{"compound": "monoclinic CsSnCl3", "space_group": "P21/c", "method": "r²SCAN+rVV10", "one-dimensional r.m.s. amplitude of vibration of cesium atoms at 0 K [Å]": 0.054, "one-dimensional r.m.s. amplitude of vibration of tin atoms at 0 K [Å]": 0.050, "one-dimensional r.m.s. amplitude of vibration of chlorine atoms at 0 K [Å]": 0.071}
{"compound": "Y6Al2O", "space_group": "Fm-3m", "method": "r2SCAN meta-GGA", "one-dimensional r.m.s. amplitude of vibration of yttrium atoms at 0 K [Å]": 0.044, "one-dimensional r.m.s. amplitude of vibration of aluminum atoms at 0 K [Å]": 0.059, "one-dimensional r.m.s. amplitude of vibration of oxygen atoms at 0 K [Å]": 0.060}
{"compound": "D023 MnPd3", "method": "r2SCAN meta-GGA", "one-dimensional r.m.s. amplitude of vibration of manganese atoms at 0 K [Å]": 0.044, "one-dimensional r.m.s. amplitude of vibration of palladium atoms at 0 K [Å]": 0.036}
{"compound": "K6Na3AlSb4", "space_group": "P63/mmc", "method": "r²SCAN+rVV10", "one-dimensional r.m.s. amplitude of vibration of potassium atoms at 0 K [Å]": 0.068, "one-dimensional r.m.s. amplitude of vibration of sodium atoms at 0 K [Å]": 0.079, "one-dimensional r.m.s. amplitude of vibration of aluminum atoms at 0 K [Å]": 0.057, "one-dimensional r.m.s. amplitude of vibration of antimony atoms at 0 K [Å]": 0.046}
{"compound": "Ag3(AsO4)2", "space_group": "P21/c", "method": "r2SCAN meta-GGA", "one-dimensional r.m.s. amplitude of vibration of silver atoms at 0 K [Å]": 0.042, "one-dimensional r.m.s. amplitude of vibration of arsenic atoms at 0 K [Å]": 0.038, "one-dimensional r.m.s. amplitude of vibration of oxygen atoms at 0 K [Å]": 0.063}
{"compound": "ilmenite-type CdSnO3", "method": "r2SCAN meta-GGA", "one-dimensional r.m.s. amplitude of vibration of cadmium atoms at 0 K [Å]": 0.037, "one-dimensional r.m.s. amplitude of vibration of tin atoms at 0 K [Å]": 0.031, "one-dimensional r.m.s. amplitude of vibration of oxygen atoms at 0 K [Å]": 0.055}
{"compound": "GaSbO4", "space_group": "I41md", "method": "r2SCAN meta-GGA", "one-dimensional r.m.s. amplitude of vibration of gallium atoms at 0 K [Å]": 0.035, "one-dimensional r.m.s. amplitude of vibration of antimony atoms at 0 K [Å]": 0.027, "one-dimensional r.m.s. amplitude of vibration of oxygen atoms at 0 K [Å]": 0.052}
{"compound": "Sr2NF", "space_group": "Fd-3m", "method": "r2SCAN meta-GGA", "one-dimensional r.m.s. amplitude of vibration of strontium atoms at 0 K [Å]": 0.041, "one-dimensional r.m.s. amplitude of vibration of nitrogen atoms at 0 K [Å]": 0.062, "one-dimensional r.m.s. amplitude of vibration of fluorine atoms at 0 K [Å]": 0.077}
{"compound": "ordered Mg0.25Cd0.5Zn0.25Se", "space_group": "I-4", "method": "r²SCAN+rVV10", "one-dimensional r.m.s. amplitude of vibration of magnesium atoms at 0 K [Å]": 0.060, "one-dimensional r.m.s. amplitude of vibration of cadmium atoms at 0 K [Å]": 0.047, "one-dimensional r.m.s. amplitude of vibration of zinc atoms at 0 K [Å]": 0.050, "one-dimensional r.m.s. amplitude of vibration of selenium atoms at 0 K [Å]": 0.045}
{"compound": "LuY3O6", "space_group": "C2", "method": "r2SCAN meta-GGA", "one-dimensional r.m.s. amplitude of vibration of lutetium atoms at 0 K [Å]": 0.029, "one-dimensional r.m.s. amplitude of vibration of yttrium atoms at 0 K [Å]": 0.034, "one-dimensional r.m.s. amplitude of vibration of oxygen atoms at 0 K [Å]": 0.054}
{"compound": "Li3VO4", "space_group": "Pmn21", "method": "r2SCAN meta-GGA", "one-dimensional r.m.s. amplitude of vibration of lithium atoms at 0 K [Å]": 0.082, "one-dimensional r.m.s. amplitude of vibration of vanadium atoms at 0 K [Å]": 0.039, "one-dimensional r.m.s. amplitude of vibration of oxygen atoms at 0 K [Å]": 0.059}
{"compound": "MgGaCrS4", "space_group": "Imma", "method": "r2SCAN meta-GGA", "one-dimensional r.m.s. amplitude of vibration of magnesium atoms at 0 K [Å]": 0.056, "one-dimensional r.m.s. amplitude of vibration of gallium atoms at 0 K [Å]": 0.045, "one-dimensional r.m.s. amplitude of vibration of chromium atoms at 0 K [Å]": 0.042, "one-dimensional r.m.s. amplitude of vibration of sulfur atoms at 0 K [Å]": 0.049}
{"compound": "CsVI3", "space_group": "P63/mmc", "method": "r²SCAN+U+rVV10", "one-dimensional r.m.s. amplitude of vibration of cesium atoms at 0 K [Å]": 0.057, "one-dimensional r.m.s. amplitude of vibration of vanadium atoms at 0 K [Å]": 0.050, "one-dimensional r.m.s. amplitude of vibration of iodine atoms at 0 K [Å]": 0.047}
{"compound": "La2SiO4(CN2)", "space_group": "P21/c", "method": "r2SCAN meta-GGA", "one-dimensional r.m.s. amplitude of vibration of lanthanum atoms at 0 K [Å]": 0.034, "one-dimensional r.m.s. amplitude of vibration of silicon atoms at 0 K [Å]": 0.041, "one-dimensional r.m.s. amplitude of vibration of carbon atoms at 0 K [Å]": 0.057, "one-dimensional r.m.s. amplitude of vibration of oxygen atoms at 0 K [Å]": 0.060, "one-dimensional r.m.s. amplitude of vibration of nitrogen atoms at 0 K [Å]": 0.063}
{"compound": "TmAsS", "space_group": "Pnma", "method": "r2SCAN meta-GGA", "one-dimensional r.m.s. amplitude of vibration of thulium atoms at 0 K [Å]": 0.032, "one-dimensional r.m.s. amplitude of vibration of arsenic atoms at 0 K [Å]": 0.040, "one-dimensional r.m.s. amplitude of vibration of sulfur atoms at 0 K [Å]": 0.047}
{"compound": "SiTe2", "space_group": "P21/c", "method": "r²SCAN+rVV10", "one-dimensional r.m.s. amplitude of vibration of silicon atoms at 0 K [Å]": 0.053, "one-dimensional r.m.s. amplitude of vibration of tellurium atoms at 0 K [Å]": 0.046}
{"compound": "Zn3ScGaO6", "space_group": "R3m", "method": "r2SCAN meta-GGA", "one-dimensional r.m.s. amplitude of vibration of zinc atoms at 0 K [Å]": 0.042, "one-dimensional r.m.s. amplitude of vibration of scandium atoms at 0 K [Å]": 0.042, "one-dimensional r.m.s. amplitude of vibration of gallium atoms at 0 K [Å]": 0.036, "one-dimensional r.m.s. amplitude of vibration of oxygen atoms at 0 K [Å]": 0.053}
{"compound": "corundum-type Mg4Nb2O9", "method": "r2SCAN meta-GGA", "one-dimensional r.m.s. amplitude of vibration of magnesium atoms at 0 K [Å]": 0.050, "one-dimensional r.m.s. amplitude of vibration of niobium atoms at 0 K [Å]": 0.032, "one-dimensional r.m.s. amplitude of vibration of oxygen atoms at 0 K [Å]": 0.053}
{"compound": "ZnBe2S3", "space_group": "Fdd2", "method": "r2SCAN meta-GGA", "one-dimensional r.m.s. amplitude of vibration of zinc atoms at 0 K [Å]": 0.045, "one-dimensional r.m.s. amplitude of vibration of beryllium atoms at 0 K [Å]": 0.067, "one-dimensional r.m.s. amplitude of vibration of sulfur atoms at 0 K [Å]": 0.047}
{"compound": "Ag2GeO3", "space_group": "P212121", "method": "r2SCAN meta-GGA", "one-dimensional r.m.s. amplitude of vibration of silver atoms at 0 K [Å]": 0.046, "one-dimensional r.m.s. amplitude of vibration of germanium atoms at 0 K [Å]": 0.039, "one-dimensional r.m.s. amplitude of vibration of oxygen atoms at 0 K [Å]": 0.062}
{"compound": "Ba2YAlO5", "space_group": "P21/c", "method": "r2SCAN meta-GGA", "one-dimensional r.m.s. amplitude of vibration of barium atoms at 0 K [Å]": 0.038, "one-dimensional r.m.s. amplitude of vibration of yttrium atoms at 0 K [Å]": 0.035, "one-dimensional r.m.s. amplitude of vibration of aluminum atoms at 0 K [Å]": 0.043, "one-dimensional r.m.s. amplitude of vibration of oxygen atoms at 0 K [Å]": 0.063}
{"compound": "CrF2", "space_group": "P21/c", "method": "r²SCAN+U", "one-dimensional r.m.s. amplitude of vibration of chromium atoms at 0 K [Å]": 0.046, "one-dimensional r.m.s. amplitude of vibration of fluorine atoms at 0 K [Å]": 0.068}
{"compound": "ordered CdTe0.5Se0.25S0.25", "space_group": "I-42m", "method": "r²SCAN+rVV10", "one-dimensional r.m.s. amplitude of vibration of cadmium atoms at 0 K [Å]": 0.048, "one-dimensional r.m.s. amplitude of vibration of tellurium atoms at 0 K [Å]": 0.043, "one-dimensional r.m.s. amplitude of vibration of selenium atoms at 0 K [Å]": 0.047, "one-dimensional r.m.s. amplitude of vibration of sulfur atoms at 0 K [Å]": 0.055}
{"compound": "ThTa2O7", "space_group": "C2/m", "method": "r2SCAN meta-GGA", "one-dimensional r.m.s. amplitude of vibration of thorium atoms at 0 K [Å]": 0.028, "one-dimensional r.m.s. amplitude of vibration of tantalum atoms at 0 K [Å]": 0.026, "one-dimensional r.m.s. amplitude of vibration of oxygen atoms at 0 K [Å]": 0.057}
{"compound": "Fe(AsF3)2(AsF6)2", "space_group": "P21/c", "method": "r²SCAN+U+rVV10", "one-dimensional r.m.s. amplitude of vibration of iron atoms at 0 K [Å]": 0.049, "one-dimensional r.m.s. amplitude of vibration of arsenic atoms at 0 K [Å]": 0.049, "one-dimensional r.m.s. amplitude of vibration of fluorine atoms at 0 K [Å]": 0.073}
{"compound": "gamma-LiFeO2", "method": "r²SCAN+U", "one-dimensional r.m.s. amplitude of vibration of lithium atoms at 0 K [Å]": 0.091, "one-dimensional r.m.s. amplitude of vibration of iron atoms at 0 K [Å]": 0.039, "one-dimensional r.m.s. amplitude of vibration of oxygen atoms at 0 K [Å]": 0.054}
{"compound": "FeB-type LaSi", "method": "r2SCAN meta-GGA", "one-dimensional r.m.s. amplitude of vibration of lanthanum atoms at 0 K [Å]": 0.036, "one-dimensional r.m.s. amplitude of vibration of silicon atoms at 0 K [Å]": 0.053}
{"compound": "ordered CdTe0.25Se0.75", "space_group": "P-43m", "method": "r²SCAN+rVV10", "one-dimensional r.m.s. amplitude of vibration of cadmium atoms at 0 K [Å]": 0.048, "one-dimensional r.m.s. amplitude of vibration of tellurium atoms at 0 K [Å]": 0.042, "one-dimensional r.m.s. amplitude of vibration of selenium atoms at 0 K [Å]": 0.046}
{"compound": "Zr3TiN4", "space_group": "R-3m", "method": "r2SCAN meta-GGA", "one-dimensional r.m.s. amplitude of vibration of zirconium atoms at 0 K [Å]": 0.032, "one-dimensional r.m.s. amplitude of vibration of titanium atoms at 0 K [Å]": 0.042, "one-dimensional r.m.s. amplitude of vibration of nitrogen atoms at 0 K [Å]": 0.051}
{"compound": "Pr2SiO4Te", "space_group": "Pbcm", "method": "r2SCAN meta-GGA", "one-dimensional r.m.s. amplitude of vibration of praseodymium atoms at 0 K [Å]": 0.034, "one-dimensional r.m.s. amplitude of vibration of silicon atoms at 0 K [Å]": 0.040, "one-dimensional r.m.s. amplitude of vibration of oxygen atoms at 0 K [Å]": 0.055, "one-dimensional r.m.s. amplitude of vibration of tellurium atoms at 0 K [Å]": 0.038}
{"compound": "AuAl", "space_group": "Pnma", "method": "r2SCAN meta-GGA", "one-dimensional r.m.s. amplitude of vibration of gold atoms at 0 K [Å]": 0.035, "one-dimensional r.m.s. amplitude of vibration of aluminum atoms at 0 K [Å]": 0.054}
{"compound": "NaCl-type RbBr", "method": "r²SCAN+rVV10", "one-dimensional r.m.s. amplitude of vibration of rubidium atoms at 0 K [Å]": 0.057, "one-dimensional r.m.s. amplitude of vibration of bromine atoms at 0 K [Å]": 0.058}